Computed values

compound; case; method; remark; result
tetragonal SnO2 (P42/mnm) with 4.17% of the Sn atoms replaced by Ce (1.1×10²¹ cm⁻³); periodic charge-neutral doping, pristine r2SCAN lattice constants, SOC not included; TASK on r2SCAN geometries; not checked against measurements; "shift of the valence band edge on doping (aligned at the host's cores) -0.011 eV; spectral weight kept by the valence band edge 98 %; share of the valence band edge on Ce 0.0 %; shift of the conduction band edge on doping (aligned at the host's cores) 0.251 eV; spectral weight kept by the conduction band edge 90 %; share of the conduction band edge on Ce 0.3 %"
InGaZnO4 (R3m) with Hf on 11.1% of the Zn sites (1.4×10²¹ cm⁻³); crystal with Ga and Zn in separate layers, periodic array of neutral dopants, at the undoped r2SCAN lattice, no spin-orbit coupling; LAK on r2SCAN geometries; not checked against measurements; "shift of the valence band edge on doping (aligned at the host's cores) -0.199 eV; spectral weight kept by the valence band edge 68 %; share of the valence band edge on Hf 0.3 %; shift of the conduction band edge on doping (aligned at the host's cores) -0.050 eV; spectral weight kept by the conduction band edge 99 %; share of the conduction band edge on Hf 1.0 %"
SnO2 (P42/mnm) with H on 3.12% of the O sites (1.7×10²¹ cm⁻³); periodic array of neutral dopants, at the undoped r2SCAN lattice, no spin-orbit coupling; DFT (r2SCAN); not checked against measurements; "shift of the valence band edge on doping (aligned at the host's cores) -0.078 eV; spectral weight kept by the valence band edge 93 %; share of the valence band edge on H 0.0 %; shift of the conduction band edge on doping (aligned at the host's cores) 0.334 eV; spectral weight kept by the conduction band edge 90 %; share of the conduction band edge on H 3.4 %"
niobium-doped 2H-WSe2 (P63/mmc) at a doping level of 6.7×10²⁰ atoms/cm³ (4.17% W-site substitution); layered crystal in bulk form, neutral dopant superlattice, r2SCAN+rVV10 cell parameters of the undoped host, SOC excluded; LAK on r2SCAN+rVV10 geometries; not checked against measurements; "shift of the valence band edge on doping (aligned at the host's cores) 0.075 eV; spectral weight kept by the valence band edge 97 %; share of the valence band edge on Nb 4.2 %; shift of the conduction band edge on doping (aligned at the host's cores) 0.033 eV; spectral weight kept by the conduction band edge 98 %; share of the conduction band edge on Nb 0.8 %"
hexagonal SiC (4H, P6₃mc) with 3.0×10²¹ Al atoms/cm³ occupying 6.25% of the Si positions; ordered neutral h-site dopants, 4 C neighbors, undoped-host lattice (r2SCAN), site sym. 3m, w/o SOC; LAK on r2SCAN geometries; "not checked against measurements; another form is close in energy, and other methods may prefer it"; "shift of the valence band edge on doping (aligned at the host's cores) 0.225 eV; spectral weight kept by the valence band edge 77 %; share of the valence band edge on Al 5.9 %; shift of the conduction band edge on doping (aligned at the host's cores) 0.130 eV; spectral weight kept by the conduction band edge 99 %; share of the conduction band edge on Al 1.7 %"
P-substituted 2H-WSe2 (P63/mmc, 6.25% of the Se sublattice, 2.0×10²¹ dopants/cm³); layered crystal in bulk form, neutral dopant superlattice, r2SCAN+rVV10 cell parameters of the undoped host, SOC excluded; TASK on r2SCAN+rVV10 geometries; not checked against measurements; "shift of the valence band edge on doping (aligned at the host's cores) 0.382 eV; spectral weight kept by the valence band edge 76 %; share of the valence band edge on P 14 %; shift of the conduction band edge on doping (aligned at the host's cores) 0.070 eV; spectral weight kept by the conduction band edge 94 %; share of the conduction band edge on P 0.8 %"
GaN (P63mc) with Be on 2.08% of the Ga sites (9.2×10²⁰ cm⁻³); periodic array of neutral dopants, at the undoped r2SCAN lattice, no spin-orbit coupling; HSE06 on r2SCAN geometries; not checked against measurements; "shift of the valence band edge on doping (aligned at the host's cores) 0.117 eV; spectral weight kept by the valence band edge 97 %; share of the valence band edge on Be 0.4 %; shift of the conduction band edge on doping (aligned at the host's cores) 0.064 eV; spectral weight kept by the conduction band edge 100 %; share of the conduction band edge on Be 0.3 %"
SiGe (F-43m) with Pb on 6.25% of the Si sites (1.5×10²¹ cm⁻³); ordered alloy, periodic array of neutral dopants, at the undoped r2SCAN lattice, no spin-orbit coupling; HSE06 on r2SCAN geometries; not checked against measurements; "shift of the valence band edge on doping (aligned at the host's cores) 0.110 eV; spectral weight kept by the valence band edge 93 %; share of the valence band edge on Pb 6.8 %; shift of the conduction band edge on doping (aligned at the host's cores) -0.005 eV; spectral weight kept by the conduction band edge 96 %; share of the conduction band edge on Pb 4.7 %"
InGaZnO4 (R3m) with Si on 11.1% of the Zn sites (1.4×10²¹ cm⁻³); crystal with Ga and Zn in separate layers, periodic array of neutral dopants, at the undoped r2SCAN lattice, no spin-orbit coupling; LAK on r2SCAN geometries; not checked against measurements; "shift of the valence band edge on doping (aligned at the host's cores) -0.149 eV; spectral weight kept by the valence band edge 64 %; share of the valence band edge on Si 0.1 %; shift of the conduction band edge on doping (aligned at the host's cores) -0.107 eV; spectral weight kept by the conduction band edge 98 %; share of the conduction band edge on Si 0.7 %"
ZnO (P63mc) at a doping level of 1.2×10²¹ cm⁻³ (2.78% substitution of Zn by Ge); periodic charge-neutral doping, pristine r2SCAN lattice constants, SOC not included; HSE06 on r2SCAN geometries; not checked against measurements; "shift of the valence band edge on doping (aligned at the host's cores) -0.038 eV; spectral weight kept by the valence band edge 88 %; share of the valence band edge on Ge 0.0 %; shift of the conduction band edge on doping (aligned at the host's cores) -0.401 eV; spectral weight kept by the conduction band edge 95 %; share of the conduction band edge on Ge 4.1 %"
4H-SiC (space group P6₃mc) with 0.781% of the Si atoms replaced by Ge (3.8×10²⁰ cm⁻³); ordered neutral h-site dopants, 4 C neighbors, undoped-host lattice (r2SCAN), site sym. 3m, w/o SOC; LAK on r2SCAN geometries; "not checked against measurements; another form is close in energy, and other methods may prefer it"; "shift of the valence band edge on doping (aligned at the host's cores) 0.003 eV; spectral weight kept by the valence band edge 100 %; share of the valence band edge on Ge 0.4 %; shift of the conduction band edge on doping (aligned at the host's cores) 0.005 eV; spectral weight kept by the conduction band edge 99 %; share of the conduction band edge on Ge 0.5 %"
Sn-doped InP (F-43m, 6.25% of In sites substituted, 1.2×10²¹ cm⁻³); neutral dopants in a periodic supercell, lattice constants fixed at the undoped r2SCAN+rVV10 values, without SOC; DFT (r2SCAN); not checked against measurements; "shift of the valence band edge on doping (aligned at the host's cores) -0.061 eV; spectral weight kept by the valence band edge 99 %; share of the valence band edge on Sn 1.0 %; shift of the conduction band edge on doping (aligned at the host's cores) -0.177 eV; spectral weight kept by the conduction band edge 93 %; share of the conduction band edge on Sn 5.8 %"